Calculated properties

Q: What does r2SCAN give for CrSr3N3 [P6_3/m]?
A: The dν/dP of the highest-wavenumber mode is 4.0 cm-1/GPa, the Grüneisen parameter γi of the highest-wavenumber mode is 0.24, the minimum phonon Gruneisen parameter with a low-frequency cutoff of 50 cm-1 is 0.24 and the volumetric elastic modulus is 50 GPa.

Task: estimate the r2SCAN+U result for IrNi2MgO6 [R3].
Answer: √⟨u²⟩ per Cartesian component for Mg at 0 K 0.049 Å, √⟨u²⟩ per Cartesian component for Ni at 0 K 0.038 Å, √⟨u²⟩ per Cartesian component for Ir at 0 K 0.025 Å and √⟨u²⟩ per Cartesian component for O at 0 K 0.052 Å

Q: What does HSE06 give for PbSnP2O8 [P2_1/c]?
A: The ε∞ is 3.14, the optical refractive index is 1.77, the birefringence Δn is 0.017, the optical reflectivity at photon energies below Eg is 0.077 and the electronic contribution to the polarizability is 15.8 Å³ per formula unit.

Q: What does r2SCAN give for LiK2BO3 [C2]?
A: The mean on-site interatomic force constant (IFC) for K is 50 N/m, the mean on-site interatomic force constant (IFC) for Li is 93 N/m, the mean on-site interatomic force constant (IFC) for B is 594 N/m and the mean on-site interatomic force constant (IFC) for O is 273 N/m.

Q: What does r2SCAN give for Y2Cu(SO4)2(TeO3)2 [P-1] (at 600 K)?
A: The lattice thermal conductivity along the a axis is 1.6 W/(m K), the κph ∥ b is 1.1 W/(m K) and the lattice thermal conductivity κl in the c direction is 1.2 W/(m K).

Q: What does r2SCAN+U give for SnCr2SrO6 [R3] (at T = 600 K)?
A: The phonon frequency below which 50% of the heat is carried is 63 cm⁻¹ and the phonon frequency below which 90% of the heat is carried is 135 cm⁻¹.

Task: estimate the r2SCAN result for Sr2TiO(PO4)2 [Cc] (at 600 K).
Answer: wavenumber below which modes carry 50% of the heat in a polycrystal with 100 nm grains 97 cm⁻¹ and wavenumber below which modes carry 90% of the heat in a polycrystal with 100 nm grains 727 cm⁻¹

Task: estimate the r2SCAN result for ZrInAgS4 [Imma] (remark: without LO-TO splitting).
Answer: ω_max(Γ) 355 cm⁻¹

Task: estimate the HSE06 with spin–orbit coupling result for electrons in SrB2C2 [I4/mcm].
Answer: maximum power factor divided by relaxation time at room temperature 6.9 ×10¹⁰ W/(m K² s), maximum power factor divided by relaxation time at 600 K 23 ×10¹⁰ W/(m K² s) and maximum power factor divided by relaxation time at 900 K 53 ×10¹⁰ W/(m K² s)

Task: estimate the r2SCAN result for Ti2Ca3O7 [Imm2].
Answer: highest linear electro-optical (Pockels) coefficient 25.7 pm/V, largest EO figure of merit n³r 268 pm/V and maximum electro-optic figure of merit n³r/ε (ε along the field) 4.14 pm/V

Q: What does r2SCAN and r2SCAN+rVV10 give for orthorhombic antimony selenide?
A: The static dielectric constant κ is 72.6.
When it is measured, the static permittivity is 110 (approximate, at 10 GHz).

Task: estimate the r2SCAN+rVV10 and HSE06 result for Sr2MnAs2 [Cmc21].
Answer: ε∞ 7.89, ε0 − ε∞ 5.99, optical refractive index 2.81, birefringence Δn 0.097, optical reflectivity at photon energies below Eg 0.225 and electronic contribution to the polarizability 22.9 Å³ per formula unit

Task: estimate the r2SCAN result for InLa3O6 [Cmc2_1].
Answer: ωLO,max 610 cm⁻¹

Task: estimate the r2SCAN result for Ba3Si6O12N2 [P-3].
Answer: static dielectric constant κ 9.8

Q: What does HSE06 with spin–orbit coupling give for electrons in the conduction band of InSiS3 [P-31m]?
A: The maximum PF/τ at room temperature with a Seebeck coefficient of at least 100 μV/K in magnitude is 1.9 ×10¹⁰ W/(m K² s) and the maximum PF/τ at 600 K with a Seebeck coefficient of at least 100 μV/K in magnitude is 6.1 ×10¹⁰ W/(m K² s).

Q: What does r2SCAN give for MgGaON [Pca21] (at 300 K)?
A: The cubic anharmonic force as a percentage of the harmonic force at classical thermal displacements is 16, the 100 × τ_4ph⁻¹/τ_total⁻¹ for heat-carrying modes is 3 and the percent of lattice heat conduction due to interband phonon tunneling is 0.00.